| Formula | Space group | Functional | Magnetic moment [μB/atom] |
|---|---|---|---|
| orthorhombic barium titanium niobium oxide (Ba3TiNb2O10) | Cmcm | r2SCAN meta-GGA | 0.00 |
| rhombohedral lanthanum yttrium sulfide | R3c | r2SCAN meta-GGA | 0.00 |
| K2ZnGaH2 | R3m | r2SCAN meta-GGA | 0.00 |
| tetragonal BeClI | I4_1/acd | r2SCAN+rVV10 | 0.00 |